Simulation summary

Within HISS, the (110) tetragonal MnPd4Cu4 surface (space group No. 139) (11.1 Å thin film) is found to have a density of states N(E) averaged over approximately E_F ± 0.2 eV of 0.224 states/eV per atom, a DOS spin polarization near E_F of -10.64 % and a maximum spin magnetic moment on a single atom of 4.357 μB.
the (001) monoclinic MgIrO4 surface (space group No. 14) (5.0 Å thin film) was studied in SG4, where its density of states N(E) averaged over approximately E_F ± 0.2 eV equals 0.855 states/eV per atom.
Within r2SCAN, the (10-10) hexagonal TiPdIn surface (space group No. 194) (8.0 Å thin film) (remark: doubtful) is found to have a density of states N(E) averaged over approximately E_F ± 0.2 eV of 1.050 states/eV per atom.
The (10-10) surface of Mg3Y3Au2Cu (space group P-62m) (19.6 Å film) was studied in HSE06, where its density of states N(E) averaged over approximately E_F ± 0.2 eV equals 0.661 states/eV per atom.
Within HSE06, CoAg3Zn4 (space group P4/mmm) is found to have a density of states N(E) averaged over approximately E_F ± 0.2 eV of 0.222 states/eV per atom.
Within SG4, the (10-10) rhombohedral Sc4RhCu2Ga surface (space group No. 166) (6.6 Å thin film) is found to have a density of states N(E) averaged over approximately E_F ± 0.2 eV of 0.704 states/eV per atom.
the (11-20) hexagonal Au2Sb surface (space group No. 194) (8.3 Å thin film) was studied in MS-PBEl (remark: doubtful), where its density of states N(E) averaged over approximately E_F ± 0.2 eV equals 0.488 states/eV per atom.
the (010) monoclinic La2AgSi2 surface (space group No. 12) (6.6 Å thin film) was studied in PBEsol, where its density of states N(E) averaged over approximately E_F ± 0.2 eV equals 0.802 states/eV per atom.